First-principles data

Crystal & Symmetry & System & Functional & Remark & Result \\
\hline
zinc-blende ZnS & F-43m, No. 216 & Re on the Zn site (ReZn), 25% Re & DFT-PBEsol & doubtful: the moment doesn't fit the electron count, so bands are partly filled on this k-mesh & cell spin magnetic moment 0.759 Bohr magnetons; maximum atom-resolved spin moment 0.321 Bohr magnetons \\
tetragonal BaRh2GaAs & I4mm, No. 107 & Al on the Ga site (AlGa), 1 in 5 & DFT-PBEsol & - & substitution energy 0.03 eV \\